{"compound": "zinc-blende BeS", "system": "at 3 GPa", "method": "PET-OMAD-S (machine-learned potential)", "average κ_L at room temperature [W/m-K]": 243.4, "direction-averaged lattice contribution to the thermal conductivity at room temperature with every element isotopically pure [W/m-K]": 277.8}
{"compound": "sphalerite (ZnS)", "method": "PET-OMAD-S+D3(BJ) (machine-learned potential)", "average κ_L at room temperature [W/m-K]": 45.56, "direction-averaged lattice contribution to the thermal conductivity at room temperature with every element isotopically pure [W/m-K]": 54.38, "experiment": "thermal conductivity 26.5 W/(m K) (zincblende, 273 K)"}